First-principles data

SiH2I adsorbed on Si-terminated ZrSi2(021) (axes c < a < b)
functional: rev-vdW-DF2
d_min(Si_ads-Si_surf): 2.32 Å
shortest Si–Zr bond length between adsorbate and surface: 2.99 Å
shortest H–Zr bond length between adsorbate and surface: 2.15 Å
longest silicon-hydrogen bond length in the adsorbate: 1.56 Å
d(Si–I) in the adsorbate: 2.47 Å

Al₃Sc [Pm3̄m], randomly distributed N interstitials, 12.0 per 100 lattice sites
functional: PBEsol
closest N···N contact: 2.82 Å
d_min(N–Sc): 2.09 Å
d_min(N–Al): 1.95 Å
closest Sc···Sc contact: 3.70 Å
d_min(Sc–Al): 2.75 Å
closest Al···Al contact: 2.81 Å

Ir [Fm3̄m], Ag diffusion via vacancies, on Ir's site, paired with a vacancy of Ir
functional: r2SCAN
Q_Bader(Ag), lowest-energy state: 0.19 e
μ(Ag) in the lowest-energy state: 0.0 μ_B
defect relaxation volume in the ground state: -2.8 Å3
minimum Ag-Ir distance in the ground state: 2.71 Å

PSG with a 1:8 P:Si atomic ratio (modeled as Si₃₂P₄O₇₄), reaction Si-O + HF → Si-F + H-O of one molecule with one Si-O bond, at one 1.6 Å bond picked for a low transition state, with the attacked Si bonded to 4 O, and the leaving O to 2 Si at an angle of 147° to the bond
functional: r²SCAN+rVV10
remark: the glass is a bond-switching model; the molecule splits at another bond first
ΔZPE of reaction (vs. free molecule + bare glass): 0.12 eV

abstraction Al(CH₃)₃(g) + CH₃(g) → Al(CH₂)(CH₃)₂(g) + CH₄(g)
functional: PW6B95-D3(BJ)//ωB97X-D3(BJ)
molar reaction enthalpy ΔrH at T = 298 K: -30.2 kJ/mol

clean Pt(111) surface, tetrakis(dimethylamido)hafnium adsorbed, 1.07 nm² cell, gas at 10 Pa
functional: transition-state theory on rev-vdW-DF2//r²SCAN+rVV10
remark: this method missed its lab check on desorption; its electronic state is in doubt
log10 θ_mol,eq (fractional, non-reactive) at 250 °C: 0.0

CH₂NH adsorbate on an ε-TaN(101̄1) slab with N termination
functional: r²SCAN+rVV10//rev-vdW-DF2
remark: the same calculation in rev-vdW-DF2 missed its lab check
chemisorption or physisorption energy (negative if bound): -3.66 eV
formation energy E_f with respect to gaseous CH₄, NH₃ and H₂: -0.98 eV

gas-phase dissociative ionization e⁻ + CuCl(NCMe) → CuCl + MeCN⁺ + 2 e⁻, NCMe: acetonitrile
functional: r²SCAN-D4//ωB97X-D3(BJ)
remark: not checked against measurements
0 K thermochemical threshold energy: 13.77 eV

InGaZnO₄ (amorphous, quench rate = 270 K/ps), O atom (bonded to 1 In, 1 Ga and 1 Zn; 3.64 Å from the defect) at interstitial H (charge +1; as a hydroxyl; nearest metals Ga at 2.4 Å, In at 2.6 Å, In at 2.8 Å, Zn at 2.9 Å and Ga at 3.1 Å)
functional: r2SCAN
remark: not checked against measurements; a learned potential made the glass; without the cell's charged background, about 0.2 eV higher per unit of positive charge; with the core hole its sign may differ
ΔEB(O 1s, initial state) with respect to the pristine-film O average: -0.03 eV
initial-state oxygen 1s core-electron binding energy minus that of the same atom without the defect: 0.13 eV

wurtzite AlN [P63mc], B on Al's site next to O on N's site, charge -1, atom: B with 3 N at 1.66 to 1.69 Å and 2 Al at 2.19 to 2.20 Å, part of the defect
functional: PBEsol ΔSCF on r²SCAN geometries
remark: such values missed their lab check, which had only other elements
B 1s XPS chemical shift vs. B on the Al site (q = 0): -2.92 eV

Ga(C₂H₅)₃ + HI → Ga(C₂H₅)₂I + C₂H₆ (gas-phase protonolysis)
functional: transition-state theory with Eckart tunneling on ωB97M-V//ωB97X-D3(BJ)
remark: this method missed its lab check on rates
log10 per-collision reaction probability (HPL, 100 °C): -5.9
log10 per-collision reaction probability (HPL, 200 °C): -5.6
log10 per-collision reaction probability (HPL, 300 °C): -5.3
log10 per-collision reaction probability (HPL, 400 °C): -5.1

amorphous SiO₂ with 4.1×10¹⁴ OH/cm², trimethylindium adsorbed on a full inhibitor layer of (dimethylamino)trimethylsilane (bound by SiMe3(NMe2) + H* → SiC3H9* + C2H7N; 2.8 per nm²), less one molecule per cell,, 1.45 nm² cell
functional: optB88-vdW//r²SCAN+rVV10
remark: not checked against measurements; one patch of a glass that a learned potential made; the slab has a lower form
adsorption energy of the intact molecule, negative when bound: -0.76 eV